Simulation summary

| Compound | Case | Functional | Remark | Result |
|---|---|---|---|---|
| (-111)-oriented monoclinic HfO$_2$ after surface hydroxylation (2.3 × 10¹⁴ terminal and 2.3 × 10¹⁴ bridging OH groups/cm²) | surface O atom (bonded to 3 Hf, and to Mo of the adsorbate; 1.1 Å below the adsorbate-free surface's top heavy atom) beside the adsorbed product of the step O-H* + MoF6 → O-MoF5* + HF, coverage 0.76 per nm² | PBEsol ΔSCF on r²SCAN+rVV10 geometries | its lab check passed, but had no case like this; the product may have lower forms | binding energy E$_b$ of the oxygen 1s level with respect to the vacuum level of the surface without adsorbates (calibrated to one measured line) 535.92 eV; O 1s core-level shift with respect to the substrate line 0.57 eV |
| a-SiO$_2$ with CH$_3$ bonded to surface Si at 4.1 groups/nm² | O atom (in C5H10O2; bonded to H and C) of reacted tBuCOOH (turned into C6H13O2 (with CH3 from the slab, on Si)), coverage 0.69 per nm² | r²SCAN ΔSCF on r²SCAN+rVV10 geometries | its lab check passed, but had no case like this; one small patch, and a learned potential made the glass; other products may be lower | binding energy E$_b$ of the oxygen 1s level with respect to the vacuum level of the surface without adsorbates (calibrated to one measured line) 537.83 eV; O 1s core-level shift with respect to the substrate line 0.50 eV; O 1s XPS shift due to initial-state effects, measured from the substrate's own peak 0.12 eV; O 1s core-level shift from the substrate line (final-state part only) 0.38 eV |
| amorphous Al$_2$O$_3$ surface with OH at an areal density of 7.2 nm⁻² | surface O atom (bonded to 3 Al; 3.8 Å below the adsorbate-free surface's top heavy atom) beside reacted ZnEt2 (split into C2H5Zn (on O) and C2H5 (on Al)), coverage 0.45 per nm² | HSE06 ΔSCF on r²SCAN+rVV10 geometries | its lab check passed, but had no case like this; one small patch, and a learned potential made the glass; the surface is metastable, as it has a lower form; other products may be lower | binding energy E$_b$ of the oxygen 1s level with respect to the vacuum level of the surface without adsorbates (calibrated to one measured line) 535.72 eV; O 1s core-level shift with respect to the substrate line -0.27 eV |
| Ru(0001)-(2×2) with 0.25 ML of O in hcp sites | O atom (bonded to C, and to Ru of the surface; one of 2 alike) of intact adsorbed RuCpEt(CO)2, coverage 0.99 per nm² | r²SCAN ΔSCF on r²SCAN+rVV10 geometries | its lab check passed, but had no case like this; at best metastable, as a reacted form is lower | O 1s BE (vs. E$_F$, one-point calibration to experiment) 531.13 eV |
| MIM structure with a monoclinic HfO$_2$(010) dielectric and TiN(001) electrodes | O atom (bonded to 2 Hf at 1.97 to 2.01 Å with an angle of 140°; 4.3 Å into the monoclinic HfO2(010) from the electrode's outer plane) in a stack | PBEsol ΔSCF on r²SCAN geometries | atoms' shifts narrowly missed their lab check; one small model of the interface; the stack has a lower, rebuilt form; the oxide's binding energies are probably too high | O 1s BE (vs. E$_F$, calibrated to one measured line) 530.88 eV |
| bare NiAl(110) surface | O atom (bonded to 2 Al and Ni of the surface) of reacted CO2 (split into O (on Al and Ni) and CO (on Ni)), coverage 1.08 per nm² | PBEsol ΔSCF on r²SCAN+rVV10 geometries | its lab check passed, but had no case like this; other products may be lower | O 1s BE (vs. E$_F$, one-point calibration to experiment) 529.96 eV |
| Si(100)-(2×1), with one Cl on each dimer atom | O atom (in CH2O2; bonded to C, and to Si of the surface) of reacted HCOOH (inserted into a surface Si-Si bond), coverage 0.85 per nm² | HSE06 ΔSCF on r²SCAN+rVV10 geometries | other products may be lower | binding energy E$_b$ of the oxygen 1s level with respect to the vacuum level of the surface without adsorbates (calibrated to one measured line) 537.34 eV |
| clean rutile TiO$_2$(110) | surface O atom (bonded to 3 Ti, and to Hf of the adsorbate; 1.1 Å below the adsorbate-free surface's top heavy atom) beside the adsorbed product of the step HfCl4 → HfCl3* + Cl*, coverage 0.87 per nm² | HSE06 ΔSCF on r²SCAN+rVV10 geometries | its lab check passed, but had no case like this; the product may have lower forms | binding energy E$_b$ of the oxygen 1s level with respect to the vacuum level of the surface without adsorbates (calibrated to one measured line) 536.36 eV; O 1s core-level shift with respect to the substrate line 0.21 eV |
| surface-hydroxylated bixbyite-structured In$_2$O$_3$(111) bearing 3.4 bridge-bonded OH per nm² | surface O atom (bonded to 2 In, and to Si of the adsorbate; level with the adsorbate-free surface's top heavy atom) beside the adsorbed product of the step O-H* + SiMe3(NMe2) → O-SiMe3* + HNMe2, coverage 0.56 per nm² | r²SCAN ΔSCF on r²SCAN+rVV10 geometries | its lab check passed, but had no case like this; the product may have lower forms | binding energy E$_b$ of the oxygen 1s level with respect to the vacuum level of the surface without adsorbates (calibrated to one measured line) 534.56 eV; O 1s core-level shift with respect to the substrate line 0.69 eV; O 1s XPS shift due to initial-state effects, measured from the substrate's own peak 0.00 eV; O 1s core-level shift from the substrate line (final-state part only) 0.69 eV |
| hydroxylated wurtzite ZnO(0001) (5.6 bridging OH/nm²) | surface O atom (bonded to H and 3 Zn; level with the surface's top heavy atom; one of 6 alike) | HSE06 ΔSCF on r²SCAN+rVV10 geometries | the slab has an unscreened polarization field | binding energy E$_b$ of the oxygen 1s level with respect to the vacuum level on a scale anchored to one measured peak 534.59 eV |
| amorphous InGaZnO$_4$ surface with OH at an areal density of 6.9 nm⁻² | surface O atom (bonded to H and 2 Zn, and to Si of the adsorbate; 1.7 Å below the adsorbate-free surface's top heavy atom) beside intact adsorbed SiCl4, coverage 0.86 per nm² | PBEsol ΔSCF on r²SCAN+rVV10 geometries | its lab check passed, but had no case like this; one small patch, and a learned potential made the glass; the surface is metastable, as it has a lower form; at best metastable, as a reacted form is lower | binding energy E$_b$ of the oxygen 1s level with respect to the vacuum level of the surface without adsorbates (calibrated to one measured line) 537.41 eV; O 1s core-level shift with respect to the substrate line 2.76 eV |
| TiN(111), with a full layer of O in the places of the next N, and H on one O in three | O atom (bonded to Mo, and to Ti of the surface; accepting an H bond from O) of intact adsorbed MoOCl4, coverage 1.08 per nm² | RPBE ΔSCF on r²SCAN+rVV10 geometries | its lab check passed, but had no case like this; an idealized termination; a bond of the surface opens | O 1s BE (vs. E$_F$, one-point calibration to experiment) 530.20 eV |